With vdW-DF-cx, we obtain for intermetallic W2Co (Cmmm) (remark: doubtful: it includes the strain energy of another functional's geometry) a ΔEf of 0.17 eV per atom. Calculations on Bi3Sr6I2Br (C2/m) with r2SCAN+D3(BJ)-ATM yield a ΔEf of -1.61 eV per atom. With PBEsol, we obtain for SrGeSb2O8 (C2/m) a ΔEf of -1.63 eV per atom. With r2SCAN, we obtain for Na4PdPtH4 (Cmmm) a ΔEf of -0.35 eV per atom.